Crystal; Space group; Theory; Quadrupole coupling size (In) [MHz]; Highest NQR line (In) [MHz]
Au7In2Sr2; C2/m; r²SCAN; 333; 55.4